We ran r2SCAN meta-GGA on Ta2Pt3Se8 in Pbam, #55 and found that its magnetization M is 0.0 μB per atom.

We ran GGA-PBEsol on Li7Ba2Zn in Imm2 and found that its magnetization M is 0.0 μB per atom.

We ran rev-vdW-DF2 on lithium cyanate in R3m, #160 and found that its magnetization M is 0.0 μB per atom.

When Li10Hf2MoN8 in P2_1, #4 is calculated with r2SCAN meta-GGA, the magnetization M is 0.0 μB per atom.

We ran r2SCAN+rVV10 on HfP2S6 in Fdd2, #43 and found that its magnetization M is 0.0 μB per atom.

We ran r2SCAN+rVV10 on LiRh in Pnma, #62 and found that its magnetization M is 0.0 μB per atom.

When ThGe2 in Cmcm is calculated with r2SCAN meta-GGA, the magnetization M is 0.0 μB per atom.

We ran r2SCAN+rVV10 on LaIr2Si2 in I4/mmm and found that its magnetization M is 0.0 μB per atom.

When rubidium arsenide in P6_3/mmc, #194 is calculated with r2SCAN meta-GGA, the magnetization M is 0.0 μB per atom.

When BaBi2Sb in P4/mmm, #123 is calculated with r2SCAN meta-GGA, the magnetization M is 0.0 μB per atom.

We ran r2SCAN meta-GGA on TiBeB in P-6m2, #187 and found that its magnetization M is 0.0 μB per atom.

We ran GGA-PBEsol on Nd2ThN3 in I4/mmm, #139 (remark: 4f moments left out) and found that its magnetization M is 0.0 μB per atom.

When rock-salt yttrium antimonide in Fm-3m, #225 is calculated with r2SCAN meta-GGA, the magnetization M is 0.0 μB per atom.

We ran r2SCAN meta-GGA on rhodium ditelluride in Pnnm, #58 and found that its magnetization M is 0.0 μB per atom.

We ran r2SCAN meta-GGA on LaCI in C2/m and found that its magnetization M is 0.0 μB per atom.

We ran r2SCAN+rVV10 on AgHgGaSe3 in Cc, #9 and found that its magnetization M is 0.0 μB per atom.

When CaTiSi2O7·3H2O in P1, #1 is calculated with r2SCAN meta-GGA, the magnetization M is 0.0 μB per atom.

When ScTa3C4 in Pm-3m is calculated with r2SCAN meta-GGA, the magnetization M is 0.0 μB per atom.

We ran r2SCAN+D4 on TaMoSe in P4/nmm, #129 and found that its magnetization M is 0.0 μB per atom.

When TlLaP2Se6 in P2_1/c, #14 is calculated with r2SCAN+rVV10, the magnetization M is 0.0 μB per atom.

We ran GGA-PBEsol on Sc3Ni15Rh5P6 in R3m, #160 and found that its magnetization M is 0.0 μB per atom.

When CaGeP2S6 in R3, #146 is calculated with r2SCAN+rVV10, the magnetization M is 0.0 μB per atom.

When beta-gallium oxyhydroxide is calculated with r2SCAN+rVV10, the magnetization M is 0.0 μB per atom.

We ran r2SCAN+rVV10 on SrRu2P2 in I4/mmm, #139 and found that its magnetization M is 0.0 μB per atom.